Simulation summary

crystal, symmetry, method, formation energy [eV per atom]
ordered InTe0.5Se0.25S0.25, "P3m1, No. 156", PBE+D3, -0.50
Mg3ZnF8, Cmmm, SevenNet-l3i5 (machine-learned potential), -3.27